First-principles data

| Formula | System | Method | Remark | Average charge from Bader analysis for surface H2O not attached to any cation [e] | Average bond length of surface H2O bonded to 1 metal atom [Å] | Average Bader charge of surface H2O bonded to 1 cation [e] |
|---|---|---|---|---|---|---|
| slab model of the antipolar orthorhombic Pbca ZrO2 (201) surface (free-standing, 8 cation layers) | indexed on a 10.1 × 5.3 × 5.1 Å cell, with 6 H2O taken up on each face per 75 Å² cell | r²SCAN+rVV10 | not checked against measurements | 0.00 | 2.31 | 0.01 |